monoclinic P21/c HfO2 with 6.25% cation-site Ba doping and 3.12% of O sites vacant for charge compensation, fully relaxed, single Hf30Ba2O62 SQS | DFT (r2SCAN) (remark: not checked against measurements) | ε∞ (mean): 4.48
O(2×1)/Mo(110) with threefold-hollow adsorption at θ_O = 0.5, surface Mo atom (bonded to 2 O and 10 Mo, and to Cl of the adsorbate; 1.1 Å below the adsorbate-free surface's top heavy atom; one of 2 alike) beside the adsorbed product of the step TiCl4 → TiCl3* + Cl*, θ = 0.89 nm⁻² | RPBE ΔSCF on r2SCAN+rVV10 geometries (remark: its lab check passed, but had no case like this; the product may have lower forms) | Mo 3d5/2 core-level binding energy relative to EF (calibrated against one experimental peak): 228.29 eV | Mo 3d5/2 binding energy shift relative to the substrate peak: 0.39 eV
IrLi in No. 187 | DFT (PBEsol) (remark: not checked against measurements) | SF, summed over both spins: 38.6 Å⁻² | Fermi velocity averaged over the Fermi surface: 8.17 ×10⁵ m/s | density of states at the Fermi level: 0.587 states/(eV atom)
ZnInGaO4 in R3m, Ge on Zn's site, in the growth that favours it most, with chemical potentials relative to the elements of 0 eV for Ge and -0.42 eV for Zn | r2SCAN with HSE06 band edges + a hydrogenic model with r2SCAN's band mass (remark: not checked against measurements) | formation energy E_f of the defect with charge +1 for a Fermi level at the top of the valence band: -2.47 eV | formation energy E_f of the defect with charge 0 for a Fermi level at the top of the valence band: 0.53 eV
[010](301) symmetrical tilt boundary in rutile-type TiO2 | DFT (PBEsol) (remark: not checked against measurements; may depend on the cell's size) | work of separation, W_sep: 1.84 J m⁻²
second intermediate in the aqueous cleavage of the Si-N bond of Si(NH2)F2-N(SiH3)2 (a cluster model of silicon nitride) by acid hydrolysis with H3O⁺, 3 further explicit waters, etchant at 1 mol/L, associative path; at this point: adduct | B3LYP-D4/C-PCM | length of the Si–N bond to the leaving group: 1.728 angstrom | Si–O bond distance (new bond): 1.683 angstrom | angle θ between the newly formed bond and the bond to the leaving group (LG): 126 °
a-Al2O3 with a surface OH coverage of 7.2 per nm², reaction [C4H9O3P]H* + MoCl5 → [C4H9O3P]MoCl4* + HCl at a full inhibitor layer of butylphosphonic acid (bound by BuPO3H2 + OH* → PC4H10O3* + H2O; 5.4 per nm²), 1.11 nm² supercell | r2SCAN+rVV10 (remark: not checked against measurements; a chelated product may be lower; one patch of a glass that a learned potential made; the reference layer relaxed to a lower form; the slab has a lower form) | E(separated products) − E(separated reactants): 0.44 eV
intermediate of the gas-phase silylation Rh(acac)(cod) + Si2H6 → Rh(SiH3)(cod) + SiH3OC(CH3)(CHC(CH3)(O)), singlet, whose only reacting bonds are the old Rh-O and the new Rh-Si; acac: acetylacetonate, cod: 1,5-cyclooctadiene | PW6B95-D3(BJ)//ωB97X-D3(BJ) (remark: not checked against measurements) | relative enthalpy ΔH at 298 K (isolated reactants taken as zero): -33.9 kJ/mol